Simulation summary

Task: estimate the DD-r²SCAN result for a vacancy of In in bixbyite In2O3 in Ia-3 (in its lowest form at each charge) (remark: not checked against measurements).
Answer: defect relaxation volume for q = 0 2.6 Å3

Q: What does ωB97M-V//r²SCAN+rVV10 give for the reaction Ta-O-H* + Hf(NMe2)4 → Ta-O-Hf(NMe2)3* + HNMe2 (next cycle's ligand exchange; following O-H* + TaCl5 → O-TaCl4* + HCl and then O-TaCl4* + H2O → O-TaCl3(OH)* + HCl and then O-TaCl3(OH)* + H2O → O-TaCl2(OH)2* + HCl and then O-TaCl2(OH)2* + H2O → O-TaCl(OH)3* + HCl and then O-TaCl(OH)3* + H2O → O-Ta(OH)4* + HCl; the grafted Ta is bonded to one O and one OH of the surface) on α-cristobalite SiO2(101) with 4.9 single silanols per nm² (1.63 nm² cell) (remark: r2SCAN+rVV10 missed its lab check on barriers; no saddle was found)?
A: The maximum uphill energy along the full pathway through desorption, from any state to any later one is 0.85 eV.

Task: estimate the ωB97M-V/SMD//B3LYP-D4 with 12 explicit outer waters result for aqueous-phase [Co(C$_5$H$_7$O$_2$)(OH)(H$_2$O)$_3$] (octahedral, quartet, ligand bound by 2 carbonyl O; ligand, in any protonation state: acetylacetonate).
Answer: summed IAO partial charge of the outer waters -0.17 e

Q: What does optB88-vdW//rev-vdW-DF2 give for RuF5(ad) + SiH3(ad) → RuF4(ad) + SiH3F(ad) on RuSi(110) (CsCl prototype, Ru/Si termination) (remark: this method puts whole depositions too far uphill)?
A: The reaction energy E$_{rxn}$, non-interacting separate adsorbates is -1.22 eV.

Q: What does DFT (LDA) give for Ga-substituted wurtzite Al$_{0.67}$Sc$_{0.33}$N (16.7% cation-site substitution) ((0001) film, -3% epitaxial strain, one Al$_{24}$Sc$_{16}$Ga$_8$N$_{48}$ SQS supercell) (remark: not checked against measurements)?
A: The a-axis length is 3.152 Å and the unit-cell parameter c is 5.166 Å.

Task: estimate the DFT-r2SCAN result for a Ga atom (bonded to 4 O at 1.83 to 1.86 Å) in amorphous Ga-Zn-O with Ga:Zn = 2:1 (defect-free, melt-quenched sample 1) (remark: such values missed their lab check; a learned potential made the glass).
Answer: ⁷¹Ga C_Q -9.5 MHz and EFG asymmetry parameter η 0.21

Task: estimate the r²SCAN+rVV10 result for a short-circuited Au(001)/BaTiO$_3$(001)/Au(001) capacitor with a tetragonal P4mm film (17 cation planes thick, ending in BaO, fcc Au strained to fit the film, abrupt single-domain model, planes counted from the interface that the polarization points away from) (remark: not checked against measurements).
Answer: DOS(E$_F$) of cation plane 7 1.5e-06 per eV per cation, DOS(E$_F$) of cation plane 8 1.2e-05 per eV per cation, DOS(E$_F$) of cation plane 9 1.1e-07 per eV per cation, DOS(E$_F$) of cation plane 10 3e-06 per eV per cation, DOS(E$_F$) of cation plane 11 7e-08 per eV per cation and DOS(E$_F$) of cation plane 12 2e-05 per eV per cation

Task: estimate the rev-vdW-DF2 result for N$_2$O(a) → NO(a) + N(a) on the Ir(111) facet (remark: this method missed its lab check).
Answer: E$_a$ from the adsorbed reactant 0.31 eV and transition-state energy relative to the gas-phase reactant -0.25 eV

Task: estimate the PBEsol ΔSCF on HSE06 geometries result for a Si atom (bonded to 3 O at 1.62 to 1.65 Å and 1 N at 1.74 Å; 4.4 Å into the amorphous SiO2 from the interface) in a stack of nitrided SiO2 on Si(001) (remark: atoms' shifts narrowly missed their lab check; one small model of the interface; the frozen core made Si's shifts 12% too large in test molecules; includes this model's interface dipole).
Answer: core-level shift (CLS) of Si 2p from its mean binding energy at interior sites of the silicon layer 3.80 eV, initial-state Si 2p core-level shift with respect to the average line position in the Si interior 1.71 eV and ΔBE(Si 2p) from final-state screening (vs. silicon interior average) 2.09 eV

Q: What does DFT-r2SCAN give for an O atom (of a hydroxyl; neighbours Zn at 1.98 Å (which has 4 O), In at 2.15 Å (5 O), In at 2.31 Å (4 O); H at 0.967 Å; 0.97 Å from the defect) at interstitial H (charge -1; as a hydroxyl; nearest metals Zn at 2.5 Å, In at 2.7 Å, In at 2.7 Å, Zn at 3.1 Å and In at 3.3 Å) in a-InGaZnO$_4$ at a low density of 5.24 g/cm³ (remark: such values missed their lab check; a learned potential made the glass; it may ionize in a larger cell; metals trap two of the electrons, and in HSE06 such forms are almost never as stable as charge +1; includes a lasting rearrangement of the glass)?
A: The ¹⁷O NMR quadrupolar coupling parameter C_Q is -6.69 MHz and the EFG asymmetry parameter η is 0.29.

Q: What does r²SCAN+rVV10 give for one W atom on free-standing monolayer 1H-WSe2 with a vacancy of one W and all its six Se neighbours (where it lands) (remark: this method missed its lab check)?
A: The absolute out-of-plane displacement from the sheet mid-plane is 0.47 Å.

Q: What does r²SCAN+rVV10 give for a (001) superlattice of rutile TiO2 and GeO2 (2 and 1 cation planes in turn, stress-free, space group P21/c, the ideal rutile cell's axes a ≤ b) (remark: not checked against measurements)?
A: The unit-cell dimension a is 4.524 Å, the b-axis length is 4.524 Å, the c-axis length is 2.935 Å and the formula-unit volume is 30.03 Å3.

Task: estimate the DFT-PBEsol result for Hf$_2$Al$_3$ in Fdd2, #43 (r2SCAN-relaxed structure, c < a < b).
Answer: ballistic-limit conductance per cross-sectional area, current crossing the (001) plane 0.494 ×10¹⁵ S/m², ballistic-limit conductance per cross-sectional area, current crossing the (100) plane 0.380 ×10¹⁵ S/m², ballistic-limit conductance per cross-sectional area, current crossing the (010) plane 0.327 ×10¹⁵ S/m², ballistic-limit conductance per cross-sectional area, current crossing the (110) plane 0.356 ×10¹⁵ S/m², ballistic-limit conductance per cross-sectional area, current crossing the (101) plane 0.460 ×10¹⁵ S/m² and ballistic-limit conductance per cross-sectional area, current crossing the (011) plane 0.473 ×10¹⁵ S/m²

Task: estimate the HSE06 on r²SCAN+rVV10 geometries result for monoclinic (P21/c) ZrO2 with Y on 12.5% of the cation sites and compensating vacancies on 3.12% of the O sites, with the dopants filling adjacent cation planes in turn, normal to the polar phase's b axis (stress-free, Zr28Y4O62 cell) (remark: not checked against measurements).
Answer: calculated energy gap (counting any defect levels) 5.1 eV

Task: estimate the r²SCAN+rVV10 result for a free-standing (110) slab of polar orthorhombic (Pca21) ZrO$_2$ with 8 cation layers (polar along c, each face carrying 1 × 2 F in place of 1 O per 37 Å²) (remark: not checked against measurements).
Answer: mean cation q$_{Bader}$ (cation layer 1 from the surface, two-face average) 2.68 e, mean cation q$_{Bader}$ (cation layer 2 from the surface, two-face average) 2.68 e, mean cation q$_{Bader}$ (cation layer 3 from the surface, two-face average) 2.68 e and mean cation q$_{Bader}$ (cation layer 4 from the surface, two-face average) 2.68 e

Task: estimate the a mean-field microkinetic model on r²SCAN+rVV10//rev-vdW-DF2 (worse than guessing on published processes) result for three-reactant thermal ALD of rhodium on the Rh(111) facet, with a RhH(CO)$_4$ dose, then a HI dose, then a H$_2$ dose (doses: 10 Pa for 2 s then 100 Pa for 10 s then 100 Pa for 10 s, with 5 s purges) (remark: this model missed its lab check; the model has no sink for the precursor's carbon, so any that stays limits growth; the slab's lower magnetic state isn't used; near this end, growth that counts as self-limited may still rise with the dose).
Answer: ALD window start temperature (temperature scan 50 to 400 °C) 100 °C

Q: What does DD-r²SCAN give for a Br-on-O substitution in monoclinic hafnium(IV) oxide in P2$_1$/c, #14 (O site, CN = 3 (Hf), d$_{avg}$ = 2.08 Å, M = 0 μB (q = +1), 1 μB (q = 0)) (remark: from an extrapolated curve; such barriers missed their lab check, and real ones can be far lower)?
A: The classical barrier for electron capture at charge state +1 (configuration-coordinate diagram) is 0.00 eV and the activation barrier for capture of an electron at charge +1, Marcus model is 0.00 eV.

Task: estimate the PBEsol (partly with r²SCAN force constants) + T-matrix and Boltzmann transport result for a Ti-on-In substitution in indium monophosphide (InP) (charge state +1, free-carrier scattering neglected, defect concentration 1 × 10²⁰ cm⁻³) (remark: the same calculation in r2SCAN missed its lab check on dopants that give free carriers; the defect's scattering is probably a little low).
Answer: lattice contribution to the thermal conductivity at 200 K 29.9 W/(m·K), lattice contribution to the thermal conductivity at 400 K 17.1 W/(m·K) and lattice contribution to the thermal conductivity at 600 K 11.8 W/(m·K)

Q: What does r²SCAN on r²SCAN+rVV10 geometries give for a free-standing (0001) film of 6 cation layers cut from wurtzite (P63mc) ZnO (2×2 cell, with 2 × (F⁻ added on the positive face and H⁺ added on the negative face) per 36 Å² cell) (remark: not checked against measurements; sensitive to the arrangement of H)?
A: The vacuum level step across the film (positive-polarization side minus negative-polarization side) is 2.10 eV.

Task: estimate the harmonic transition-state theory on RPBE//rev-vdW-DF2 result for scission of surface-bound Ti(HI)NI into surface-bound TiNI and HI on the N/Ti termination of TiN(100).
Answer: log10 of the forward rate constant in s⁻¹ at 200 °C 8.1, log10 of the forward rate constant in s⁻¹ at 300 °C 8.9, log10 of the forward rate constant in s⁻¹ at 400 °C 9.5 and 300 °C reverse rate constant per site at unit coverages, log10(k/s⁻¹) 11.7

Q: What does r²SCAN with HSE06 band edges give for a W-on-C substitution in 4H-carborundum (2b site, CN = 4 (Si), d$_{avg}$ = 1.88 Å) (remark: spin-orbit coupling matters here, and is left out; less sure for a partly filled d or f shell; an unsure finite-size correction; the host's gap may be too narrow)?
A: The (+3/+2) defect level above the top of the valence band is 0.75 eV and the (+3/+2) defect level below the bottom of the conduction band is 2.39 eV.

Q: What does ωB97M-V//ωB97X-D3(BJ) give for gas-phase fragmentation of the SiHCl$_2$Br⁻ anion to Cl⁻ and neutral SiHClBr (remark: not checked against measurements)?
A: The 0 K dissociation energy is 1.78 eV.

Task: estimate the DFT-r2SCAN result for a Zn atom (bonded to 4 O; 2.91 Å from the defect) at an O vacancy (charge 0; the missing O was bonded to 1 In, 1 Ga and 2 Zn; nearest metals Zn at 1.8 Å, Ga at 2.1 Å, In at 2.5 Å, Zn at 2.6 Å and Zn at 2.9 Å) in a-In–Ga–Zn–O with cation ratio In:Ga:Zn = 1:1:2 (remark: such values missed their lab check; a learned potential made the glass).
Answer: ⁶⁷Zn C_Q 24.0 MHz and EFG asymmetry parameter η 0.21

Q: What does ωB97M-V//ωB97X-D3(BJ) give for the gas-phase dissociative ionization e⁻ + MoOFCl → MoOCl + F⁺ + 2 e⁻ (remark: not checked against measurements)?
A: The thermodynamic threshold (T = 0 K) is 23.07 eV.

Task: estimate the rev-vdW-DF2 result for SiBrI(ads) → SiI(ads) + Br(ads) on hexagonal MoSi$_2$(10$\bar{1}$1) (Si termination).
Answer: d$_{TS}$(Br-Si), breaking bond 2.52 Å, ν$_{imag}$ of the transition state (magnitude, slab frozen) 14 cm⁻¹, q$_{Bader}$(ads) at the TS -0.37 e and zero-point energy correction to the forward activation energy -0.01 eV

Q: What does LAK on r²SCAN geometries give for a Zn atom (bonded to 4 O; 3.58 Å from the defect) at an O vacancy holding two H (charge 0; as two H on metals; the missing O was bonded to 1 In and 3 Zn; nearest metals Zn at 2.1 Å, Zn at 2.1 Å, Zn at 2.3 Å, In at 2.3 Å and Zn at 3.2 Å) in amorphous In-Zn-O with In:Zn = 1:3 (remark: such values missed their lab check; a learned potential made the glass)?
A: The ⁶⁷Zn C_Q is 22.9 MHz.

Q: What does scalar-relativistic MP2 give for the Al–Os pair (neutral atoms, isolated) (classical trajectories on the repulsive branch of the lowest potential curve found, at the stated c.m. energy) (remark: not checked against measurements)?
A: The σ$_m$ at 100 eV is 3.85 Å².

Task: estimate the r²SCAN on HSE06 geometries result for a Ga-site vacancy in gallium mononitride (GaN) (charge -2, spin 1/2, about Cs symmetry, nucleus: Ga with 4 N at 1.92 to 1.95 Å, 1.93 Å from the atom with the most spin).
Answer: C$_Q$(⁶⁹Ga) -14.0 MHz and atomic spin population (Voronoi partitioning) -0.004 electrons

Q: What does r²SCAN+rVV10 give for the etch step (*Si)3Si• + SF6(g) → (*Si)3SiF + SF5(g) (the dangling bond taking F from SF6) on Si(111), with one H on each top Si atom (1.15 nm² cell) (remark: its k-points omit Γ, so the gap may be too wide)?
A: The E$_{LUMO}$ − E$_{vac}$ of the slab (after the step, any gaseous product desorbed) is -3.83 eV.

Q: What does RPBE on rescaled r²SCAN geometries give for a free-standing 2.32 nm thick (100) film of Cu in Fm-3m (13 atomic layers, 300 K, current along [011]) (remark: not checked against measurements)?
A: The G$_{ball}$/W (ΔE$_F$ = -0.2 eV) is 33.3 G₀/nm, the G$_{ball}$/W (ΔE$_F$ = -0.1 eV) is 33.4 G₀/nm, the G$_{ball}$/W (ΔE$_F$ = +0.1 eV) is 34.5 G₀/nm and the G$_{ball}$/W (ΔE$_F$ = +0.2 eV) is 34.5 G₀/nm.

Task: estimate the r²SCAN+rVV10//rev-vdW-DF2 result for CH3OH adsorbed on Ru(10-15) (remark: the same calculation in rev-vdW-DF2 missed its lab check).
Answer: E$_{ad}$ (negative = bound) -1.19 eV and formation energy taking CH$_4$(g), H$_2$O(g) and H$_2$(g) as reference states 0.08 eV

Q: What does r²SCAN+rVV10 give for one Cu atom adsorbed on two Mo monolayers grown pseudomorphically on Ta(110) (remark: this method missed its lab check on metal adatoms; the added element's arrangement is assumed)?
A: The E$_{ads}$ (vs. isolated atom, negative = bound) is -3.690 eV.